Calculated properties

Within HSE, interstitial C in 3C-silicon carbide (total spin moment of 0 μB in the +2 charge state and 1 μB in the +1 charge state) (remark: such energies were too low in their lab check) is found to have a vertical transition energy for radiative electron capture, initial charge state +2 of 0.59 eV, a vertical defect-to-conduction-band transition energy, initial charge +1 of 1.72 eV, an E$_{em}$^vert (h⁺ capture, initial q = +1) of 0.51 eV and a vertical valence-band-to-defect transition energy, initial charge +2 of 1.64 eV.